Mg3Y2O6 [R3m] was studied in PBEsol, where its volume equals 13.6 Å³ per atom.